Computed values

Li2MgZrO4 (space group I-4m2), (100) surface, 10.5 Å film by HSE06 -> ionization energy 6.17 eV